When substitutional germanium on the gallium site in GaP is calculated with DFT-r2SCAN (remark: this charge state isn't settled), the nearest-neighbour Ge–P distance, charge state 0 is 2.40 Å and the Ge off-site displacement, q = 0 is 0.09 Å.